We ran ωB97X-D3(BJ) on the complex of NbHBr₄ with AlH₂Br formed when NbBr₅ and AlH₃ exchange ligands in the gas phase (singlet) and found that its entropy change from the isolated reactants at 298 K and 1 bar is -139.0 J/(mol K), its additional inter-reactant Nb–Al bond distance is 2.97 Å, its MBO(Nb–Al) for the additional bond between reactants 1 and 2 is 0.31, its additional inter-reactant Nb–H bond distance is 1.84 Å, its MBO(Nb–H) for the additional bond between reactants 1 and 2 is 0.52 and its additional inter-reactant Br–Al bond distance is 2.38 Å.
We ran scalar-relativistic r²SCAN on an isolated neutral Cu–Tc atom pair (lowest electronic state found, the interaction energy over the bare nuclei's repulsion) (remark: not checked against measurements; r2SCAN's free Tc atom has a configuration that isn't the lowest in CCSD(T)) and found that its screening function Φ(R = 0.9 Å) is 0.00969, its screening function Φ(R = 1 Å) is 0.00662, its screening function Φ(R = 1.1 Å) is 0.00452, its screening function Φ(R = 1.2 Å) is 0.00307, its screening function Φ(R = 1.3 Å) is 0.00208 and its screening function Φ(R = 1.4 Å) is 0.00139.
When outward migration of hydrogen at Rh(100) (1.7 H atoms/nm², from its most stable site up to 2.15 Å deep to that on the surface, no tunneling) is calculated with RPBE + harmonic transition-state theory on rescaled rev-vdW-DF2 geometries and vibrations, the common logarithm of the first-order rate constant (s⁻¹) at 200 °C is 9.4, the common logarithm of the first-order rate constant (s⁻¹) at 300 °C is 10.0 and the common logarithm of the first-order rate constant (s⁻¹) at 400 °C is 10.4.
We ran rev-vdW-DF2 on a bilayer of α-In2Se3 (fourfold side up) on α-In2Se3 (fourfold side down) sliding from AbBcA BaCcB to AbBcA CbAaC stacking (at +4% biaxial strain, sites lettered from the bottom, anions in capitals) (remark: not checked against measurements; rough, as the gap is nearly or fully closed) and found that its change in the vacuum-to-vacuum electric potential difference, top minus bottom is -62.8 mV and its reversible 2D polarisation P_⊥ (half the absolute change in perpendicular dipole moment per unit area) is 0.278 pC/m.
When an O atom (neighbours Ga at 1.86 Å (which has 4 O), Zn at 2.07 Å (4 O), Zn at 2.09 Å (4 O), In at 2.19 Å (5 O); 2.15 Å from the defect) at an O vacancy (charge 0; the missing O was bonded to 1 In, 1 Ga and 1 Zn; nearest metals In at 1.9 Å, Zn at 2.0 Å, Ga at 2.0 Å, Zn at 3.2 Å and Zn at 3.3 Å) in amorphous 1:1:4 indium-gallium-zinc oxide (1 eV broadening, energy scale calibrated to ZnO's measured peak) is calculated with r²SCAN with half a core hole (remark: such values missed their lab check; a learned potential made the glass; it may ionize in a larger cell), the O K-edge onset energy (σ = 0.25 Mb) is 531.50 eV, the O K-edge XAS centroid (528–548 eV) is 538.84 eV, the O K-edge XANES peak energy (peak 1 of 3) is 534.3 eV, the O K-edge absorption peak energy (2nd of 3 peaks) is 539.1 eV and the O K-edge photoabsorption peak location (no. 3 of 3) is 542.0 eV.
We ran DFT (LDA) on polar orthorhombic (Pca21) HfO2 with V on 3.12% of the cation sites and N on 1.56% of the anion sites (stress-free, one quasi-random Hf31VO63N cell, uniform polarization reversal with the polar and spacer layers swapping roles) (remark: not checked against measurements) and found that its energy barrier to polarisation reversal, ΔE_b is 118.8 meV per formula unit, its energy of the polarization-reversed state with respect to the starting state, for a fixed dopant arrangement is 10.1 meV per formula unit and its switched charge density along c divided by two (P_s) is 55.8 μC/cm2.
We ran RPBE//rev-vdW-DF2 on the reaction SiCl2I* → SiCl2* + I* on Si-terminated tetragonal WSi2(112) (remark: the saddle has no imaginary mode on a rigid slab; the surface itself rearranges) and found that its E_TS − E_IS, with the adsorbed reactant as initial state is 0.46 eV.
We ran optB88-vdW//r²SCAN+rVV10 on the reaction Mo(CO)6 → Mo(CO)5* + CO on Si(100)-(2×1), with one Cl on each dimer atom (1.18 nm² cell) (remark: not checked against measurements) and found that its reaction energy from the separated reactants to the adsorbed products is 0.63 eV, its ΔE, separated reactants → separated products is 0.83 eV and its desorption energy of the gaseous by-product is 0.19 eV.